Au2Ca5 (C2/c, monoclinic) | r²SCAN (remark: another defect is cheaper) | energy of the cheapest swap of two unlike atoms: 2.11 eV
Ba2CdTe3(001) slab (Pnma, orthorhombic) | r²SCAN+rVV10 (remark: from the mean of two faces 1.0 eV apart) | semilocal electron affinity: 3.11 eV | semilocal ionisation energy: 4.90 eV
spinel ZnGa2O4 (Fd-3m) | G₀W₀@r²SCAN | calculated band gap by G0W0: 5.06 eV
Ba8Sr8ZrTi15O48 (I4mm) | r²SCANh | calculated band gap: 3.14 eV
Au2Pd8Te(20-1) slab (C2/m, monoclinic) | r²SCAN | work function: 4.98 eV
As2GeSe4 (Cm, monoclinic) | HSE06 | calculated band gap: 0.74 eV
CaPd2As (Pnma) | r²SCAN | shear modulus: 32 GPa | Young's modulus: 86 GPa
N3Sc2Y (P-3m1, trigonal) | HSE06 | calculated band gap: 0.91 eV